Calculated properties

rhombohedral BaPb2Sc4O9 (R-3m) / PBEsol / electron band mass: 0.36 m0